DFT results

amorphous SiO2 surface of 4.1 OH/nm² carrying the O-WCl4* product of the WCl5 step O-H* + WCl5 → O-WCl4* + HCl, H2 adsorbed, supercell area of 1.45 nm² by HSE06-D3(BJ)//r2SCAN+rVV10 (remark: not checked against measurements; one patch of a glass that a learned potential made; the precursor's own reaction is doubtful; the slab has a lower form) -> adsorption energy for molecular (undissociated) adsorption, negative if favourable -0.08 eV
bare TiN(100) against amorphous SiO2 terminated by 4.1 OH per nm², initial uptake of bis(N,N'-diisopropylacetamidinato)manganese with no inhibitor, precursor pressure of 10 Pa by transition-state theory on rev-vdW-DF2//r2SCAN+rVV10 (no better than guessing on published processes) (remark: this method missed its lab check on sticking probabilities; first steps on ideal surfaces, not a film's selectivity; one patch of a glass that a learned potential made; the limits are for a further step that takes 1 s or no time; the slab has a lower form; this approach missed its lab check on selectivity; uptake on SiO2 may be too high; uptake on TiN(100) may be too high) -> lower limit of log10 of the uptake rate on TiN(100) over that on SiO2 at 350 °C -2.2, upper bound of the log10 uptake-rate ratio of TiN(100) to SiO2 at 350 °C -0.4
4H-SiC(0001), with one H on each top Si atom, reaction Si-H* + Hf(OtBu)4 → Si-OtBu* + HfH(OtBu)3 (Hf(OtBu)4 = tetrakis(tert-butoxo)hafnium), 1.56 nm² cell, gas at 10 Pa by transition-state theory on ωB97M-V//r2SCAN+rVV10 (remark: r2SCAN+rVV10 missed its lab check on sticking probabilities; a lower path may exist; on the hexagonally stacked one of this polytype's two terraces; with estimated vibrations) -> log k (base 10, k in s⁻¹) for the surface reaction from the adsorbed state at 250 °C -18.8
amorphous HfO2 with 6.7 OH per nm², reaction O-H* + Hf(NMe2)4 → O-Hf(NMe2)3* + HNMe2 (Hf(NMe2)4 = tetrakis(dimethylamido)hafnium) at a full inhibitor layer of 1-hexyne (bound by BuCCH + OH* → C6H9* + H2O; 5.0 per nm²), 1.19 nm² cell, gas at 10 Pa by transition-state theory on optB88-vdW//r2SCAN+rVV10 (remark: not checked against measurements; from a constrained structure, not a true saddle; one patch of a glass that a learned potential made; with estimated vibrations) -> log k (base 10, k in s⁻¹) for the surface reaction from the adsorbed state at 250 °C -45.1
amorphous RuO2 film on Ru(0001) bearing 3.8 OH/nm² (model of the native oxide on Ru), reaction O-H* + RuCp2 → O-Ru(C5H5)* + CpH (RuCp2 = bis(cyclopentadienyl)ruthenium), supercell area of 1.57 nm² by RPBE//r2SCAN+rVV10 (remark: not checked against measurements; its electronic state is in doubt; one patch of a glass that a learned potential made) -> reaction energy with the products still adsorbed, referenced to the separated reactants 1.44 eV, net reaction energy with reactants and products at infinite separation 1.49 eV, overall energy change from isolated reactants to isolated products (with annealing of the surface) 0.96 eV, energy of desorption of the volatile product 0.05 eV
Cu (111), bare, reaction [C3H7O]* + Ru(EtCp)2 → EtCp* + [C3H7O]Ru(EtCp) (Ru(EtCp)2 = bis(ethylcyclopentadienyl)ruthenium) at a full inhibitor layer of isopropanol (bound by iPrOH → C3H7O* + ½ H2; 3.4 per nm²), supercell area of 1.48 nm² by rev-vdW-DF2//r2SCAN+rVV10 (remark: not checked against measurements; a lower path may exist; an inhibitor lifts off the surface, over an unknown barrier; from a constrained structure, not a true saddle; includes a rearrangement of the surface; the products lie above the transition state; the top may be a constrained point on the way into the layer) -> transition-state energy relative to the separated reactants 1.80 eV
W (110), bare, reaction TaCl5 → TaCl4* + Cl* at a full inhibitor layer of butanethiol (bound by BuSH → C4H9S* + ½ H2; 6.1 per nm²), lateral cell area 1.48 nm², under 10 Pa of gas by transition-state theory on rev-vdW-DF2//r2SCAN+rVV10 (remark: not checked against measurements; a higher saddle may lie on the way; an unconfirmed saddle; the inhibitors move aside, over an unknown barrier; with estimated vibrations) -> log k (base 10, k in s⁻¹) for the surface reaction from the adsorbed state at 400 °C -11.0
Ru (0001), bare, H2O adsorbed on a full inhibitor layer of 1-octanethiol (bound by OctSH → C8H17S* + ½ H2; 5.7 per nm²), supercell area of 1.57 nm² by r2SCAN+rVV10 -> Δμ per cell on adsorption (positive for positive end outward) -0.18 e Å, change in work function upon adsorption 0.20 eV, adsorption-energy ZPE correction 0.07 eV, adsorption entropy from harmonic vibrational frequencies at 250 °C and 1 bar -135 J/(mol K)